K4SiCN4 (C2/m, No. 12) was studied in HSE06, where its Debye temperature ΘD from the average sound velocity equals 267.2 K. Cs2MgBrClI2 (Immm, No. 71) was studied in PBEsol, where its Debye temperature ΘD from the average sound velocity equals 118.2 K. Within HSE06, NbW3Si8 (Pmmm) is found to have a Debye temperature ΘD from the average sound velocity of 629.7 K. Within PBEsol, CdHgZnTe3 (Imm2, No. 44) is found to have a Debye temperature ΘD from the average sound velocity of 166.8 K. Within PBEsol, ordered Cs0.5Na0.5MgSb (P4mm, No. 99) is found to have a Debye temperature ΘD from the average sound velocity of 162.2 K. MgHg2O3 (Immm, No. 71) was studied in PBEsol, where its Debye temperature ΘD from the average sound velocity equals 170.5 K. Ta2VCrCo2 (C2/m) was studied in PBEsol, where its Debye temperature ΘD from the average sound velocity equals 414.1 K. ordered Ba0.25Sr0.25Ca0.5O (P4/mmm, No. 123) was studied in PBEsol, where its Debye temperature ΘD from the average sound velocity equals 451.8 K. Na2SrBr4 (C2/m) was studied in PBEsol, where its Debye temperature ΘD from the average sound velocity equals 135.6 K. BaAu (P63/mmc, No. 194) was studied in SG4, where its Debye temperature ΘD from the average sound velocity equals 143.4 K. Within r²SCAN, V2Al (I4/mmm, No. 139) is found to have a Debye temperature ΘD from the average sound velocity of 600.3 K. Within PBEsol, SrCO3 (Ama2) is found to have a Debye temperature ΘD from the average sound velocity of 316.2 K.